Simulation summary

Task: estimate the r2SCAN+D3(BJ)-ATM result for K2PdS2 (Cmc21, #36) (remark: doubtful: it includes the strain energy of another functional's geometry).
Answer: formation energy -1.12 eV per atom

Q: What does N12 give for Cd4MgSTe4 (R3m, #160)?
A: The volume is 32.2 Å³ per atom.